Computed values

gaseous HfCl3(NEt2)⁺, doublet, cation of: trichloro(diethylamido)hafnium by ωB97X-D3(BJ) => Hf–Cl distance (center to ligand) 2.292 Å, Hf–N distance 2.206 Å, smallest Cl–Hf–Cl valence angle 111 °, ∠(Cl–Hf–Cl)_max 116 °, Cl-Hf-N bond angle (min.) 102 °, largest chlorine–hafnium–nitrogen bond angle 109 °
gas-phase reaction HfCp2Cl2 + HOSiH2OSiH2OH → Hf(OSiH2OSiH2OH)Cp2Cl + HCl, second reactant: a molecular model of a pair of neighbouring silanols; surface modeled: silica by ωB97X-D3(BJ) => r(Hf–Cl) of the reacting bond in the first reactant 2.41 Å, Mayer bond order (MBO) of the reactive Hf–Cl bond in the first reactant 1.03, first reactant's Hirshfeld charge on hafnium 0.51 e, length of the reacting H–O bond in the second reactant 0.97 Å, BO_Mayer(H–O) of the reacting bond in reactant 2 0.93
gaseous HfCl3 by PBE0-D3(BJ) => Hf-Cl bond distance, center to ligand 2.307 Å, intrinsic atomic orbital charge on the central Hf 1.00 e, QTAIM charge on the central Hf 1.93 e
the reactant complex of the gas-phase reaction HfCp2Cl2 + SiH3OH → Hf(OSiH3)Cp2Cl + HCl, singlet; second reactant: a molecular model of a lone silanol, in its smallest model; surface modeled: silica by ωB97X-D3(BJ) => hafnium–chlorine distance for the bond that the reaction cleaves 2.44 Å, Hf-Cl Mayer bond order (bond broken by the reaction) 0.92, hydrogen–oxygen distance for the bond that the reaction cleaves 0.97 Å, H-O Mayer bond order (bond broken by the reaction) 0.88, r(Hf–O) for the bond made in the reaction 3.94 Å, Mayer bond order for the hafnium–oxygen bond established in the course of the reaction 0.05